{"formula": "FePTi", "sg": "P-62m, No. 189", "xc": "DFT-PBEsol", "N(E) within ~0.4 eV of EF [states/eV per atom]": 0.750}
{"formula": "OS2Sb2", "sg": "P4/nmm, No. 129", "xc": "HSE06+D3(BJ)", "calculated electronic band gap [eV]": 0.5}
{"formula": "BaIr2In5", "sg": "Immm", "xc": "r²SCAN+rVV10+SOC", "N(E) within ~0.2 eV of EF [states/eV per atom]": 0.484}
{"formula": "Al4Fe8U", "sg": "I4/mmm, No. 139", "case": "Co replacing Fe (site 2 of 2), doped with 6.25% cobalt", "xc": "BEEF-vdW", "remark": "doubtful: differences from other cells or methods may come from unequal k-meshes, smearings or other settings", "net magnetic moment of the simulation cell (spin only) [Bohr magnetons]": 21.84}
{"formula": "In2ScZn", "sg": "Cmcm, No. 63", "case": "(001) surface, 9.9 Å thick layer", "xc": "r²SCAN+rVV10", "vacuum work function [eV]": 4.1}
{"formula": "β-AuTi3", "case": "Cu replacing Ti, 1 in every 24 substituted", "xc": "vdW-DF", "remark": "doubtful: it includes the strain energy of another functional's geometry", "substitutional energy [eV]": 0.9}
{"formula": "Al2C3Ti4V", "sg": "R-3m, No. 166", "xc": "r²SCAN+D3(BJ)-ATM", "N(E) within ~0.4 eV of EF [states/eV per atom]": 0.351}
{"formula": "Br2Sb2SeTe", "sg": "Pm, No. 6", "xc": "HSE06+D3", "cell volume per atom [Å³/atom]": 32}